Computed values

Compound & Space group & Case & Theory & Minimum optical phonon frequency ω$_{min}$ at the Γ point (imaginary modes negative) [1/cm] \\
\hline
VCuN & P4/nmm & at 12 GPa & r2SCAN meta-GGA & 98.38 \\